DFT results

Within r2SCAN+rVV10, the reaction O-WF5* + HCOOH → O-WF4(O2CH)* + HF (co-reactant's ligand exchange; following O-H* + WF6 → O-WF5* + HF; the grafted W is bonded to one O of the surface) on α-cristobalite SiO<sub>2</sub>(101) surface with 4.9 single silanol groups/nm² (lateral cell size 1.63 nm²) (remark: charges from the smooth valence density) is found to have a Bader charge of the reacting W atom at the transition state of 3.35 e, a Bader charge of the reacting F atom at the transition state of -0.80 e and a Bader charge of the reacting H atom at the transition state of 0.75 e.

The reaction H2O → OH* + H* (dissociative adsorption) on bare m-WO<sub>3</sub>(001) (lateral cell area of 1.08 nm²) was studied in r2SCAN+rVV10, where its Bader charge of the reacting W atom at the transition state equals 3.16 e and its Bader charge of the reacting H atom at the transition state equals 0.64 e.